Simulation summary

1. wurtzite ZnO, vacant O site paired with an Ag-on-Zn substitution (Va_O–Ag_Zn), charge +2, spin 1/2, about Cs symmetry, nucleus: Zn with 4 O at 1.96 to 2.01 Å, 3.28 Å from the atom with the most spin, mean of 2 alike: DD-PBE0 on HSE06 geometries (remark: the isotropic part lacks core polarization) ⁶⁷Zn Fermi contact parameter a -5.30 MHz, Zn-67 anisotropic HFCC A_dip (A∥ = A_iso + 2A_dip) -0.50 MHz